Q: What does AM05 give for B4Sb3As (space group P-43m)?
A: The bulk elastic modulus is 112 GPa.

Q: What does DFT (PBE) give for Hg-site Au (Au$_{Hg}$) in ordered Mg$_{0.5}$Hg$_{0.5}$S (space group P$\bar{4}$m2) (sublattice concentration 1/8)?
A: The calculated largest energy gap near the Fermi level is 0.804 eV and the calculated occupied-unoccupied gap is 0.000 eV.

Task: estimate the DFT (PBE) result for B20 NiSi (space group P2$_1$3).
Answer: mean density of states in a window of roughly ±0.4 eV centred on E$_F$ 0.365 states/eV per atom

Task: estimate the MACE-MPA-0 (machine-learned potential) result for ordered Al$_{0.25}$Ga$_{0.75}$Sb (space group P3m1).
Answer: cell volume per atom 29.8 Å³/atom

Task: estimate the DFT (LDA) result for a 2D sheet of MnBiSbTe$_4$.
Answer: highest spin moment of any atom 3.977 μ_B

Task: estimate the hybrid DFT (HSE06) result for MnO (space group R-3m).
Answer: calculated largest energy gap near the Fermi level 2.949 eV, calculated occupied-unoccupied gap 2.949 eV and highest spin moment of any atom 4.519 μ_B
Measurements on MnO (R-3m) find an ordered moment of 4.7 μB (NaCl type, rhombohedrally distorted, for Mn). Measurements on MnO (manganosite, Fm-3m) find a band gap of 3.6 eV.

Q: What does RPBE give for a (110)-oriented slab of MgAg$_2$La (film thickness ~10 Å, plane indexed on the ordered lattice, Pb replacing the outermost La atoms)?
A: The work function Φ is 3.36 eV.

Task: estimate the DFT (PBE) result for YTiSi(100) surface (space group P4/nmm) (thickness t = 8.1 Å).
Answer: work function Φ 3.50 eV